Simulation summary

DFT (PBEsol) gives La3AlGa4SnO14 [P3] a cell volume per atom of 13.1 Å³ per atom.
HSE06 hybrid DFT gives the CaNi2Ga(10-10) surface [P6_3/mmc] (3.5 Å slab) (remark: doubtful) a DOS within ~0.2 eV of EF of 0.593 states/eV per atom.
SCAN+rVV10 predicts that ordered SrTe0.2Se0.8 [I4/mmm] has a computed bandgap energy of 2.32 eV.
DFT (PBEsol) predicts that a neutral Au vacancy in Au2SnSb2 [R-3m] (35-atom cell, from the pure elements) has an E_form of 0.74 eV.
r2SCAN meta-GGA gives Hf substituting for Ti (next to 4 Ir, 4 Rh and 4 Ti) in Ti3IrRh2 [P4/mmm] (1 in 12) a substitution energy of 0.02 eV.
rVV10 predicts that bismuth incorporated on the selenium sublattice in NbSn4S8Se2 [P-3m1] (1 out of 6) (remark: doubtful: the cells may differ in a second way, such as a distortion that only some of them made, so their differences needn't come from the stated change) has a substitution energy of 0.37 eV.
DFT (PBEsol) gives inverse Heusler Fe2CoAl (remark: without LO-TO splitting) a maximum zone-center phonon frequency (no LO-TO splitting) of 367 cm-1.
PET-OMat-S (machine-learned potential) gives La5AgZn4 [P4/mmm] a lowest optical phonon frequency at Γ (imaginary shown as negative) of 35.52 cm-1.
SCAN gives a neutral Tl vacancy in Na2AgTlF6 [R3] (40-atom cell) a total spin magnetic moment of the cell of 3 μ_B and a largest single-site spin moment (m_max) of 0.622 μ_B.
PET-OMAD-S (machine-learned potential) predicts that the (010) surface of CuGe2As3 [Imm2] (17.7 Å film) has a surface energy σ of 0.68 J m⁻².
PBEsol+D3(BJ) predicts that a neutral zinc-on-aluminum antisite defect (site 2 of 2) in ZnAl2SnO6 [R3] (40-atom supercell, referenced to the pure elements) (remark: doubtful: it includes the strain energy of another functional's geometry) has an E_form of 5.97 eV.
optB88-vdW predicts that Ga3Al5N7As [Cm] has a DOS within ~0.4 eV of EF of 0.031 states/eV per atom.
HSE06 hybrid DFT predicts that silicon incorporated on the aluminum sublattice in beta1-Cu3Al (1 out of 8) has a DOS within ~0.4 eV of EF of 0.229 states/eV per atom.
r2SCAN meta-GGA gives neutral hydrogen at an interstitial site in In5Al2As6Sb [Cm] (calculated in a cell of 28 atoms) a maximum host-atom displacement Δr_max of 0.480 Å.
DFT-LDA gives the PdAg2(001) surface [I4/mmm] (17.8 Å slab) a DOS within ~0.2 eV of EF of 0.350 states/eV per atom.
r²SCAN+SOC predicts that In substituting for Ta in TaRe3S4Te4 [R3m] (1 in 4) (remark: doubtful: it includes the strain energy of another functional's geometry) has a substitution energy of 2.21 eV.